DFT results

Crystal & System & Theory & Average length of the stretching bonds [Å] & Bond-parallel Cartesian force constant k∥ between the two bonded atoms [eV/Å²] \\
\hline
α-cristobalite SiO2(101) with 4.9 single silanols per nm² & band of the O-H stretch of OH bonded to Si (one mode per cell) at the reacting site before the step O-SiMe3* + InMe3 → O-InMe2* + SiMe4 (earlier: SiMe3(NMe2) binds at O-H and loses NMe2 as HNMe2), 1.6 nm² cell & r2SCAN+rVV10 & 0.963 & 48.9 \\